First-principles data

crystal; space group; system; theory; remark; result
CdSiP2; I-42d; Cr incorporated on the Cd sublattice (CrCd), 1 out of 10; DFT (PBEsol); -; energy of substitution 1.01 eV
Zr3Fe2Au (101); P4/mmm; 11.8 Å thick film; r2SCAN meta-GGA; doubtful: it includes the strain energy of another functional's geometry; surface formation energy 2.08 J m⁻²
Cu2B2S3Se; C2; P incorporated on the S sublattice (PS) (site 2 of 2), 1 out of 12; r2SCAN meta-GGA; -; "total magnetization of the cell 0.961 μB; maximum local spin moment 0.155 μB"
NiAu2Sb6; P-31m; (11-20) surface, 10.2 Å film; r2SCAN meta-GGA; -; surface formation energy 0.58 J m⁻²